| compound | theory | remark | result |
|---|---|---|---|
| amorphous Si27Ge13Te60 | r²SCAN | a learned potential made the glass | static dielectric constant 12.390 |
| amorphous Si71H24B5 at 1.995 g/cm³ | r2SCAN+rVV10 | a learned potential made the glass; the alloy has partly unmixed | harmonic lattice specific heat CV at 500 K 0.991 J g⁻¹ K⁻¹; harmonic lattice specific heat CV at 600 K 1.03 J g⁻¹ K⁻¹ |